{"formula": "RuCoSi2", "sg": "P21", "case": "(100) surface, 9.1 Å film", "xc": "GGA-PBEsol", "near-Fermi-level density of states (DOS, window half-width ≈ 0.2 eV) [states/eV per atom]": 0.490, "maximum spin magnetic moment on a single atom [μB]": 0.000}
{"formula": "hexagonal MoPI", "sg": "No. 186", "xc": "LDA (VWN)", "near-Fermi-level density of states (DOS, window half-width ≈ 0.2 eV) [states/eV per atom]": 0.296}
{"formula": "TiWAl6", "sg": "C2/m", "case": "(010) surface, 9.5 Å film", "xc": "GGA-PBE", "near-Fermi-level density of states (DOS, window half-width ≈ 0.2 eV) [states/eV per atom]": 0.529}
{"formula": "trigonal Nb₂N₃(101̄0) surface", "sg": "No. 164", "case": "7.8 Å slab", "xc": "r²SCAN", "near-Fermi-level density of states (DOS, window half-width ≈ 0.2 eV) [states/eV per atom]": 0.222}
{"formula": "HfZr2N3", "sg": "P-3m1", "case": "(10-10) surface, 11.2 Å film", "xc": "r²SCAN", "near-Fermi-level density of states (DOS, window half-width ≈ 0.2 eV) [states/eV per atom]": 0.337}
{"formula": "FeCoPt", "sg": "Imm2", "xc": "GGA-PBEsol", "near-Fermi-level density of states (DOS, window half-width ≈ 0.2 eV) [states/eV per atom]": 1.122, "average vF [10⁵ m/s]": 2.729, "spin polarization near EF [%]": -62.39, "maximum spin magnetic moment on a single atom [μB]": 2.700}
{"formula": "hexagonal CrMo₃N₄(112̄0) surface", "sg": "No. 187", "case": "7.0 Å slab", "xc": "LDA", "remark": "doubtful", "near-Fermi-level density of states (DOS, window half-width ≈ 0.2 eV) [states/eV per atom]": 0.608}
{"formula": "orthorhombic CuCoSi₂(010) surface", "sg": "No. 26", "case": "5.6 Å slab", "xc": "GGA-PBEsol", "near-Fermi-level density of states (DOS, window half-width ≈ 0.2 eV) [states/eV per atom]": 0.642}
{"formula": "LaPd2As2", "sg": "I4/mmm", "xc": "GGA-PBE", "near-Fermi-level density of states (DOS, window half-width ≈ 0.2 eV) [states/eV per atom]": 0.338}
{"formula": "WMoN2", "sg": "Pnnm", "case": "(100) surface, 4.9 Å film", "xc": "PBE+rVV10L", "near-Fermi-level density of states (DOS, window half-width ≈ 0.2 eV) [states/eV per atom]": 0.444}
{"formula": "monoclinic FeNi(001) surface", "sg": "No. 12", "case": "17.0 Å slab", "xc": "vdW-DF-C09", "near-Fermi-level density of states (DOS, window half-width ≈ 0.2 eV) [states/eV per atom]": 0.882, "spin polarization near EF [%]": -58.21, "maximum spin magnetic moment on a single atom [μB]": 2.954}
{"formula": "orthorhombic NiCoSi₂(010) surface", "sg": "No. 26", "case": "5.7 Å slab", "xc": "GGA-PBE", "near-Fermi-level density of states (DOS, window half-width ≈ 0.2 eV) [states/eV per atom]": 0.749}
{"formula": "B27 TiSi(100) surface", "case": "6.5 Å slab", "xc": "GGA-PBEsol", "remark": "doubtful", "near-Fermi-level density of states (DOS, window half-width ≈ 0.2 eV) [states/eV per atom]": 0.556}
{"formula": "hexagonal TiWC₂(112̄0) surface", "sg": "No. 187", "case": "7.2 Å slab", "xc": "GGA-PBEsol", "remark": "doubtful: the k-mesh, or the interpolation on it, may be too coarse", "near-Fermi-level density of states (DOS, window half-width ≈ 0.2 eV) [states/eV per atom]": 0.522}
{"formula": "orthorhombic ordered W₀.₅Mo₀.₅Te₂", "sg": "No. 31", "case": "2D form, 3 monolayers", "xc": "PBE+D3(BJ)", "near-Fermi-level density of states (DOS, window half-width ≈ 0.2 eV) [states/eV per atom]": 0.246}
{"formula": "rhombohedral VTiC₂", "sg": "No. 166", "xc": "LDA", "near-Fermi-level density of states (DOS, window half-width ≈ 0.2 eV) [states/eV per atom]": 0.415, "average vF [10⁵ m/s]": 4.108}
{"formula": "WMo2", "sg": "I4/mmm", "case": "(110) surface, 6.7 Å film", "xc": "optB88-vdW", "near-Fermi-level density of states (DOS, window half-width ≈ 0.2 eV) [states/eV per atom]": 1.013}
{"formula": "cubic EuB₆(110) surface", "sg": "No. 221", "case": "5.8 Å slab", "xc": "r²SCAN+rVV10", "remark": "doubtful", "near-Fermi-level density of states (DOS, window half-width ≈ 0.2 eV) [states/eV per atom]": 0.414, "spin polarization near EF [%]": 62.79}
{"formula": "orthorhombic PdCoAs(010) surface", "sg": "No. 62", "case": "5.5 Å slab", "xc": "GGA-PBE", "near-Fermi-level density of states (DOS, window half-width ≈ 0.2 eV) [states/eV per atom]": 0.767}
{"formula": "tetragonal PdCoGeSi(110) surface", "sg": "No. 99", "case": "7.0 Å slab", "xc": "GGA-PBE", "near-Fermi-level density of states (DOS, window half-width ≈ 0.2 eV) [states/eV per atom]": 0.673}
{"formula": "orthorhombic ZrBaTe₆", "sg": "No. 38", "xc": "PBE+D3(BJ)", "remark": "doubtful", "near-Fermi-level density of states (DOS, window half-width ≈ 0.2 eV) [states/eV per atom]": 0.365}
{"formula": "tetragonal SnAl₃(100) surface", "sg": "No. 139", "case": "4.3 Å slab", "xc": "r²SCAN", "near-Fermi-level density of states (DOS, window half-width ≈ 0.2 eV) [states/eV per atom]": 0.414}
{"formula": "tetragonal Sn₂AgLi₂", "sg": "No. 141", "xc": "GGA-PBEsol", "near-Fermi-level density of states (DOS, window half-width ≈ 0.2 eV) [states/eV per atom]": 0.244}
{"formula": "monoclinic BiAlCo₂(001) surface", "sg": "No. 4", "case": "5.0 Å slab", "xc": "GGA-PBEsol", "near-Fermi-level density of states (DOS, window half-width ≈ 0.2 eV) [states/eV per atom]": 1.974}
{"formula": "Ni2GaAs", "sg": "Pmc21", "case": "(010) surface, 11.4 Å film", "xc": "GGA-PBEsol", "near-Fermi-level density of states (DOS, window half-width ≈ 0.2 eV) [states/eV per atom]": 0.380}
{"formula": "L11 PdPt(112̄0) surface", "sg": "No. 166", "case": "8.4 Å slab", "xc": "LDA", "near-Fermi-level density of states (DOS, window half-width ≈ 0.2 eV) [states/eV per atom]": 2.084}
{"formula": "Ti3Sn", "sg": "Cmcm", "case": "(001) surface, 7.0 Å film", "xc": "r²SCAN+rVV10", "near-Fermi-level density of states (DOS, window half-width ≈ 0.2 eV) [states/eV per atom]": 1.616}
{"formula": "rhombohedral CuAgSrSi(112̄0) surface", "sg": "No. 160", "case": "4.2 Å slab", "xc": "LDA", "near-Fermi-level density of states (DOS, window half-width ≈ 0.2 eV) [states/eV per atom]": 0.404}
{"formula": "δ-Ni₂Al₃(0001) surface", "case": "4.9 Å slab", "xc": "LDA", "near-Fermi-level density of states (DOS, window half-width ≈ 0.2 eV) [states/eV per atom]": 0.342}
{"formula": "tetragonal ordered FeS₀.₅Se₀.₅", "sg": "No. 99", "case": "2D form, 4 monolayers", "xc": "GGA-PBEsol", "remark": "doubtful", "near-Fermi-level density of states (DOS, window half-width ≈ 0.2 eV) [states/eV per atom]": 0.629}
{"formula": "bcc In(110) surface", "case": "13.2 Å slab", "xc": "r²SCAN", "near-Fermi-level density of states (DOS, window half-width ≈ 0.2 eV) [states/eV per atom]": 0.527}
{"formula": "δ-SnAu(112̄0) surface", "case": "6.5 Å slab", "xc": "GGA-PBEsol", "near-Fermi-level density of states (DOS, window half-width ≈ 0.2 eV) [states/eV per atom]": 0.709}